- FeCoPt6 (I4/mmm): rMS-RPBEl theoretical electronic band gap 0.00 eV
- Ca2InSbO6 (R3): PBEsol (remark: without LO-TO splitting) top zone-centre optical mode 700 cm^-1
- CuS2F (#20): SevenNet-0 (machine-learned potential) lowest zone-centre optic mode frequency (negative when imaginary) -52.68 cm^-1
- Cu4CoSn2S7 (#5): HSE06 (remark: not the ground state) theoretical electronic band gap 1.14 eV